[r2SCAN+rVV10] Tl8S3Cl2 (C2/m): shear modulus μ = 7 GPa, Young's modulus E = 18 GPa
[DFT-r2SCAN] LaPd3S4 (Pm-3n), (110) surface: γ_surf = 0.90 J/m^2
[r2SCAN, with independent particles] Pm6HgS4 (Cmcm): k (film, λ = 365 nm) = 1.49, refractive index n of the film at 365 nm = 1.62
[r2SCAN with independent particles and HSE06's gap, where absorption reaches 1 per μm] orthorhombic dicalcium silicide (Pnma), gap: HSE06, wavelength: 589, thickness: 500 (remark: 0.40 eV above the gap): threshold energy hν for an absorption coefficient of 1 per micron = 1.11 eV
[r2SCAN+rVV10, from the Fermi surface] LiNb2B6 (P6/mmm): average plasma frequency ω_p = 4.75 eV
[DFT-r2SCAN] YFe4Al8 (I4/mmm): maximum on-site magnetic moment = 2.01 μ_B, saturation magnetisation μ_0M_s = 0.43 T, magnitude of the spin polarisation of the Fermi-level density of states = 45 %, energetic preference for ferromagnetism over the lowest-lying alternative ordering = 5 meV per magnetic atom
[r2SCAN+rVV10] Na2MgSnTe4 (310) surface (I-42m): γ_surf = 0.38 J/m^2
[HSE06, intrinsic part, bands filled at 300 K] PdTe5 (P2/m): spin Hall conductivity σ_SH from the HSE06 hybrid functional = 50 ħ/e S/cm, HSE06 spin Hall conductivity with spin polarization parallel to the spin current = 105 ħ/e S/cm
[DFT-r2SCAN] Li4SrCa2Si2N6 (C2/m): calculated bandgap = 2.66 eV
[DFT-HSE06] tristrontium aluminate (P21): mean atomic volume = 15.7 Å^3/atom
[DFT-r2SCAN] Ta2Co6B (Fm-3m), (311) surface: γ_surf = 2.96 J/m^2
[Meep, on r2SCAN+U with the gap of HSE06] Li4Co3Sn3Sb2O16 (Cm), gap: HSE06, wavelength: 193, period: 100, width: 30, height: 150: ER of the wire-grid polarizer (WGP) at 193 nm = 13.8 dB, WGP transmission T (λ = 193 nm) = 47 %
[r2SCAN+rVV10] strontium squarate (I4/mcm): highest Γ-point phonon frequency without LO–TO splitting = 1831 1/cm, dS/dΩ of the strongest Raman line within 120–400 cm⁻¹ = 208.3 10⁻⁹ per cm and steradian, area of the most intense Raman band in the 120–400 cm⁻¹ range as a percentage of the full-spectrum area = 25 %, total Raman scattering efficiency in the 120–400 cm⁻¹ range (excluding LO modes) = 532.2 10⁻⁹ per cm and steradian
[DFT-PBEsol] Ba3Lu2O6 (I4/mmm), (100) surface: γ_surf = 0.76 J/m^2
[DFT-r2SCAN] Y2Ge (10-10) surface (P-62m): γ_surf = 1.08 J/m^2
[Boltzmann equation in r2SCAN+U] β-CrPO4 (Cmcm) (remark: without scattering by spins): κ_lat anisotropy ratio (max/min) at 300 K from BTE calculations using r2SCAN with a Hubbard U correction = 1.38, smallest principal value of the lattice thermal conductivity tensor at 300 K from the Boltzmann transport equation with r²SCAN+U = 29.51 W/(m·K), Tr(κ_ph)/3 at 300 K from the phonon Boltzmann equation at the r2SCAN+U level = 33.37 W/(m·K), average lattice thermal conductivity at 300 K for a grain size of 50 nm (r2SCAN+U) = 13.8 W/(m·K)